{"formula": "monoclinic CuAs2O6", "sg": "C2/m, no. 12", "xc": "r²SCAN+U", "magnetic moment [μB per atom]": 0.00}
{"formula": "rhombohedral NiSb3(PO4)6", "sg": "R3, no. 146", "xc": "r²SCAN+U", "magnetic moment [μB per atom]": 0.09}